Computed values

When Ga3AlP4 (R3m) is calculated with DFT-PBEsol, the mean atomic volume is 20.2 A^3/atom. We ran GFN1-xTB (tight binding) on Ga3AlPAs3 (Pm) and found that its mean atomic volume is 23.0 A^3/atom.